## Ca2RhN2 (space group I4/mmm, no. 139)
r²SCAN results
Rh 4d electron count per atom (filled states): 7.8
occupied Rh 4d band center relative to the Fermi level: -2.91 eV
N 2p electron count per atom (filled states): 4.4
occupied N 2p band center relative to the Fermi level: -2.99 eV